Calculated properties

AgGd2Zn (P4/mmm), +1% equibiaxial strain in (001)
functional: DFT-r2SCAN
calculated bandgap: 0.00 eV

Ga2N4SnZn (Pm)
functional: HISS
CBM effective mass: 0.20 m₀

HfFe2Ge (Fm-3m)
functional: TASK
direction-averaged hole mass mh (harmonic mean): 0.302 m₀

C11H7AuIN (P-1), at 4 GPa
functional: HSE06+D3(BJ)
calculated lowest direct band-gap energy E_dir: 3.034 eV

NiPt2 (Immm), (110)-layered antiferromagnetic order
functional: DFT-r2SCAN
volume per atom: 14.0 Å³/atom

Br6K2NaU (Fm-3m)
functional: DFT-PBEsol
remark: doubtful: the gap is so narrow that the bands may be inverted
CBM effective mass: 0.45 m₀

SSe2 (P2_1), under 4 GPa
functional: HSE06+D3
volume per atom: 22.9 Å³/atom

ordered Ge1.5Si1.5N4 (R3), -1.5% equibiaxial strain in (0001)
functional: DFT-PBEsol
ΔE vs. the undeformed cell: 7.730 meV/atom
average in-plane normal stress (+ tensile, − compressive): -7.942 GPa

LaTaN2O (Fmmm), -3% uniaxial strain along [100]
functional: DFT-r2SCAN
maximum distance from O to its first-shell neighbors: 1.992 Å
mean transverse normal strain: 0.627 %

SnS2 (tin disulfide) (Fd-3m), shear strain of +3.6% between the [001] and [110] directions
functional: DFT-HSE06
calculated lowest direct band-gap energy E_dir: 2.139 eV
direction-averaged hole mass mh (harmonic mean): 0.805 m₀
ΔE vs. the undeformed cell: 3.597 meV/atom
shearing stress (τ): 1.370 GPa
lab value: unstrained SnS2 (CdI2 type (C6), P-3m1): smallest direct gap 2.88 eV (direct transition, optical absorption)

Pb3S7Zn4 (Cm)
functional: PET-OMAD-S (machine-learned potential)
volume per atom: 24.3 Å³/atom

BiCsF4 (C2)
functional: DFT-HSE06
remark: doubtful: it relaxed to a cell whose proportions differ from the given one's by over 8%
volume per atom: 21.9 Å³/atom

MnSc4Se8Zn (F-43m)
functional: PET-OMat-S (machine-learned potential)
volume per atom: 24.5 Å³/atom

IrLi2Mg (I4/mmm)
functional: SG4
calculated bandgap: 0.00 eV

C4H3N3 (Pc)
functional: HSE06+D3
maximum distance from H to its first-shell neighbors: 1.077 Å

Mo2NbW5 (P4_2/mmc)
functional: r²SCAN+rVV10
remark: doubtful: it includes the strain energy of another functional's geometry
relative energy vs. I4/mmm ordering: 0.762 meV/atom